Formula & Symmetry & Case & Functional & Theoretical minimum vertical band gap [eV] & measured \\
\hline
ordered W0.5Mo0.5S2 & P-6m2 & uniaxial strain ∥ [11-20]: +2% & PBE0 & 2.760 & unstrained W0.5Mo0.5S2 (alloy, P63/mmc): smallest direct gap 1.86 eV (300 K, A exciton transition energy, exciton binding not added) \\
La2ScAl3O9 & Cmmm & 4 GPa & DFT (PBE) & 2.484 & - \\